Simulation summary

gaseous ethanethiol (EtSH), C atom (bonded to 3 H and C), single molecule in vacuum | r²SCAN ΔSCF on r²SCAN+rVV10 geometries | core-level C 1s binding energy (from the vacuum level, calibrated to one measured line): 290.90 eV | core-level C 1s binding-energy shift (relative to C bonded to 4 H in gaseous CH4): 0.06 eV | initial-state part of the C 1s shift (relative to C bonded to 4 H in gaseous CH4): 0.60 eV | final-state (screening) part of the C 1s shift (relative to C bonded to 4 H in gaseous CH4): -0.54 eV
pristine ruthenium (0001) substrate, C atom (bonded to 3 H and N; one of 8 alike) of intact adsorbed Mo(NMe2)4, coverage = 0.99/nm2 | RPBE ΔSCF on r²SCAN+rVV10 geometries (remark: its lab check passed, but had no case like this) | core-level C 1s binding energy (from the Fermi level, calibrated to one measured line): 285.46 eV
β-Si3N4 (0001) with surface densities of 6.0 nm⁻² for NH2 and 6.0 nm⁻² for NH, C atom (in C3H7Cl2Si; bonded to 2 H, C and Si) of the adsorbed product of the step N-H* + Si(nPr)Cl3 → N-Si(nPr)Cl2* + HCl, coverage = 0.67/nm2 | HSE06 ΔSCF on r²SCAN+rVV10 geometries (remark: its lab check passed, but had no case like this; the product may have lower forms) | core-level C 1s binding energy (from the vacuum level of the adsorbate-free surface, calibrated to one measured line): 288.74 eV
amorphous SiO2 with 4.1 OH per nm², C atom (in a molecule with no bond to the surface; bonded to 2 H, C and S) of intact adsorbed EtSH, coverage 0.69 per nm² | r²SCAN ΔSCF on r²SCAN+rVV10 geometries (remark: its lab check passed, but had no case like this; one small patch, and a learned potential made the glass; the surface is metastable, as it has a lower form) | core-level C 1s binding energy (from the vacuum level of the adsorbate-free surface, calibrated to one measured line): 291.07 eV